Simulation summary

AlN, point defect W_Al, overall spin moment 3 μB when the defect charge is 0, 4 μB when it is -1 by HSE06 (remark: the spin is unsure; such values missed their lab check) -> emission width at 0 K (hole capture at charge -1) 0.45 eV